r2SCAN+rVV10 run on Sr2LaH7 in Immm finished: electron DOS mass = 2.60 m_e, electron effective mass in the lightest direction = 0.59 m_e, electron effective mass in the heaviest direction = 4.31 m_e, energy separation to the next conduction band at the CBM = 1.89 eV, hole density-of-states effective mass = 0.57 m_e, smallest principal effective mass of holes = 0.42 m_e
r2SCAN+D4 run on ScTeI in P21/m finished: electron DOS mass = 2.79 m_e, minimum energy separation to the next conduction band for states near the CBM = 0.00 eV, electron effective mass in the lightest direction = 0.87 m_e, electron effective mass in the heaviest direction = 5.97 m_e, energy separation to the next conduction band at the CBM = 0.07 eV, hole density-of-states effective mass = 1.21 m_e
r2SCAN+rVV10 run on trigonal HfIn2S5 in P-3m1, no. 164 finished: electron DOS mass = 0.42 m_e, electron effective mass in the lightest direction = 0.29 m_e, electron effective mass in the heaviest direction = 4.63 m_e, energy separation to the next conduction band at the CBM = 0.65 eV, hole density-of-states effective mass = 4.87 m_e, smallest principal effective mass of holes = 1.64 m_e
r2SCAN+rVV10 run on trigonal Mn2CaSb2 in P-3m1, no. 164 finished: electron DOS mass = 2.67 m_e, electron effective mass in the lightest direction = 0.77 m_e, electron effective mass in the heaviest direction = 1.33 m_e, energy separation to the next conduction band at the CBM = 0.85 eV, hole density-of-states effective mass = 0.78 m_e, smallest principal effective mass of holes = 0.31 m_e
r2SCAN+rVV10 run on K2AgBi in Cmcm finished: electron DOS mass = 0.24 m_e, electron effective mass in the lightest direction = 0.21 m_e, electron effective mass in the heaviest direction = 0.36 m_e, energy separation to the next conduction band at the CBM = 0.18 eV, hole density-of-states effective mass = 1.97 m_e, smallest principal effective mass of holes = 1.68 m_e
r2SCAN+rVV10 run on tetragonal MgAg2GeTe4 in I-4, no. 82 finished: electron DOS mass = 0.55 m_e, electron effective mass in the lightest direction = 0.29 m_e, electron effective mass in the heaviest direction = 0.31 m_e, energy separation to the next conduction band at the CBM = 1.93 eV, hole density-of-states effective mass = 0.67 m_e, smallest principal effective mass of holes = 0.44 m_e
r2SCAN+rVV10 run on orthorhombic Sb2Se3 in Pnma finished: electron DOS mass = 1.47 m_e, electron effective mass in the lightest direction = 0.16 m_e, electron effective mass in the heaviest direction = 6.54 m_e, energy separation to the next conduction band at the CBM = 0.06 eV, hole density-of-states effective mass = 2.81 m_e, smallest principal effective mass of holes = 0.53 m_e [experiment: electron mass 2.2 m_e]
r2SCAN+rVV10 run on beta-Ga2Se3 finished: electron DOS mass = 0.18 m_e, electron effective mass in the lightest direction = 0.16 m_e, electron effective mass in the heaviest direction = 0.21 m_e, energy separation to the next conduction band at the CBM = 0.51 eV, hole density-of-states effective mass = 1.22 m_e, smallest principal effective mass of holes = 0.27 m_e
r2SCAN+rVV10 run on monoclinic Cd5Te4Cl2 in C2, no. 5 finished: electron DOS mass = 0.13 m_e, electron effective mass in the lightest direction = 0.12 m_e, electron effective mass in the heaviest direction = 0.16 m_e, energy separation to the next conduction band at the CBM = 0.63 eV, hole density-of-states effective mass = 1.28 m_e, smallest principal effective mass of holes = 0.47 m_e
r2SCAN run on monoclinic LuScB2O6 in P2/c, no. 13 finished: electron DOS mass = 2.25 m_e, electron effective mass in the lightest direction = 1.74 m_e, electron effective mass in the heaviest direction = 2.73 m_e, energy separation to the next conduction band at the CBM = 0.16 eV, hole density-of-states effective mass = 3.13 m_e, smallest principal effective mass of holes = 1.26 m_e
r2SCAN run on rhombohedral Sn2CdSrO6 in R3, no. 146 finished: electron DOS mass = 0.27 m_e, electron effective mass in the lightest direction = 0.26 m_e, electron effective mass in the heaviest direction = 0.29 m_e, energy separation to the next conduction band at the CBM = 4.39 eV, hole density-of-states effective mass = 7.73 m_e, smallest principal effective mass of holes = 1.48 m_e
r2SCAN run on LiCu5Br6 in P3m1 finished: electron DOS mass = 0.33 m_e, electron effective mass in the lightest direction = 0.34 m_e, electron effective mass in the heaviest direction = 0.36 m_e, energy separation to the next conduction band at the CBM = 0.84 eV, hole density-of-states effective mass = 3.28 m_e, smallest principal effective mass of holes = 1.50 m_e